Calculated properties

amorphous In-Ga-Zn oxide (In:Ga:Zn = 3:2:1), O atom (bonded to 2 In and 1 Ga; 3.02 Å from the defect) at an O vacancy holding one H (charge +1; as H on metal; the missing O was bonded to 2 In, 1 Ga and 1 Zn; nearest metals Ga at 1.9 Å, Zn at 2.1 Å, In at 2.3 Å, In at 2.7 Å and In at 3.2 Å) by r2SCAN meta-GGA (remark: not checked against measurements; a learned potential made the glass; without the cell's charged background, about 0.2 eV higher per unit of positive charge; with the core hole its sign may differ) -> initial-state ΔBE(O 1s) vs. the O mean in the defect-free film 0.00 eV, initial-state chemical shift of the O 1s XPS binding energy from the same atom's defect-free value 0.09 eV
unsupported monolayer h-BN, one impact of a neutral 25 eV Ne atom, incident along the normal, aimed at a point 0.1 Å from the highest B atom, on a line that passes 0.10 Å from B at the top and 1.38 Å from N at the top, slab at 0 K, at the moment of the greatest force on the projectile by PBEsol on r2SCAN geometries (remark: not checked against measurements; one trajectory, not a mean) -> system potential energy measured from that of the unperturbed target and the free projectile 14.81 eV